formula  symmetry  system  theory  remark  net spin moment [Bohr magnetons per atom]
sodium manganese dioxide  P2/c, no. 13  under uniaxial strain of +0.75% in the [001] direction  DFT-r2SCAN  -  0.00
Pd2Co  Cmcm, no. 63  -  DFT-HSE06  -  0.95
SnVW2S8  Imm2, no. 44  biaxially strained by -2.25% in the (010) plane, cell otherwise fixed  rVV10  -  0.10
Cs2FeF6  P-3m1  spins alternating (10-10) planes  HSE12s  -  0.11
MnHfO4  P2_1/c, no. 14  -  LMBJ  -  0.00
Au2CeSi2  I4/mmm, no. 139  -  OFR2  -  0.18
neptunium disilicide  C2/c, no. 15  biaxially strained by +4.5% in the (001) plane, cell otherwise fixed  DFT-HSE06  -  0.00
MnAuCsTe2  Cmme, no. 67  120° magnetic spiral  DFT-PBEsol  -  0.00
Al3PtTi2  P6_3/mmc, no. 194  -  SCAN  -  0.38
GaZnV  P6_3/mmc, no. 194  under an applied pressure of 6 GPa  OFR2  -  0.37
VFeSc2O6  R3, no. 146  ε_biax = -2.4% in the (0001) plane  DFT-r2SCAN  doubtful  0.67
TaMoCo8Al2  P3m1  -  DFT-HSE06  -  1.40
rambergite (manganese sulfide)  -  -  mBEEF  not the ground state  2.50
Mn2ClI5  Amm2, no. 38  -  r²SCAN+rVV10  -  1.00
Fe2Mn  C2/m  +3% uniaxial strain along [010]  HSE03  -  0.00
Pt2RhFe5  P3m1, no. 156  -  DFT-r2SCAN  -  2.03
Cr2LuYO8  I-4m2, no. 119  magnetic moments reversed on every other (001) plane  OFR2  -  0.00
CoGd6Te2  P-62m, no. 189  under uniaxial strain of -3% in the [0001] direction  DFT-HSE06  doubtful  5.15
NiCoFe5  Cm, no. 8  ε_biax = -1.5% in the (100) plane  GAM  -  2.40
FeTlH6  R-3, no. 148  -  DFT-PBEsol  not the ground state  0.19
MoMnAs2  Pmn2_1, no. 31  up-down-up-down spin configuration  N12  -  0.00
NdAs2O4Cl  P4/mmm, no. 123  -  DFT-PBEsol  -  0.36
FePd5  P4/mmm  -  DFT-PBEsol  -  0.70
HoOF  R-3m  -  DFT-PBEsol  -  1.33
MoKCs2F6  Fm-3m, no. 225  -  DD-r²SCANH  -  0.30
Hg2U  P6/mmm, no. 191  ε_biax = +3.6% in the (0001) plane  DFT-r2SCAN  -  1.17
MnS5F  C2, no. 5  -  SCAN+rVV10  -  0.52
TbNaS2  R-3m, no. 166  -  PBE0-1/3  -  1.50
MnZn3O4  Pmmm, no. 47  -  optB86b-vdW  -  0.00
Ru4MnSi3  I4/mmm, no. 139  -  DFT-HSE06  -  0.00
TaTiRuO6  P4_2nm, no. 102  -  BEEF-vdW  -  0.11
SrReF6  R-3m  on the lattice of BaReF6  DFT-PBEsol  -  0.38